1. Si (#227), in tension along [210], other stresses relaxed: DFT-r2SCAN stiffness of the softest long-wavelength acoustic wave (at 20% tensile strain) 6.1 GPa
2. CoSi2 (#225), fluorite-type structure, in shear on (001) along [110], other stresses relaxed: DFT-r2SCAN (remark: past the first instability in r2SCAN) stiffness of the softest long-wavelength acoustic wave (at 14% shear strain) -7.3 GPa
3. Ta (#229), in biaxial tension in (110), equal strains in the plane, free along its normal: DFT-r2SCAN (remark: past the first instability in r2SCAN) stiffness of the softest long-wavelength acoustic wave (at 8% biaxial strain) 8.2 GPa, stiffness of the softest long-wavelength acoustic wave (at 12% biaxial strain) -32.5 GPa
4. Au (#225), in shear on (110) along [001], other stresses relaxed: DFT-r2SCAN stiffness of the softest long-wavelength acoustic wave (at 7% shear strain) 0.3 GPa
5. TiN (#225), under a constant hydrostatic pressure of 8 GPa, in tension along [100], other stresses relaxed, stress and strain counted from the hydrostatic state: DFT-r2SCAN stiffness of the softest long-wavelength acoustic wave (at 7.5% tensile strain) 129.5 GPa
6. RuAl (#221), in uniaxial strain normal to (110), lateral lattice held: DFT-r2SCAN (remark: run without spin, though a magnetic state lies lower at the highest stress) stiffness of the softest long-wavelength acoustic wave (at 12% tensile strain) 51.2 GPa, stiffness of the softest long-wavelength acoustic wave (at 15% tensile strain) 37.9 GPa
7. CaF2 (#225), fluorite-type structure, in shear on (001) along [110], other stresses relaxed: DFT-r2SCAN (remark: past the first instability in r2SCAN) stiffness of the softest long-wavelength acoustic wave (at 21% shear strain) 12.0 GPa, stiffness of the softest long-wavelength acoustic wave (at 24.5% shear strain) 4.2 GPa
8. GaN (#186), wurtzite structure, in uniaxial strain normal to (10-10), lateral lattice held: DFT-r2SCAN stiffness of the softest long-wavelength acoustic wave (at 15% tensile strain) 59.9 GPa